[r2SCAN meta-GGA] triclinic InTe5 (space group P-1): mass per unit volume = 5.10 g/cm3, atomization energy per atom = 2.40 eV/atom
[r2SCAN meta-GGA] Li2CdTiO4 (space group I-42m): magnetization M = 0.00 μ_B/atom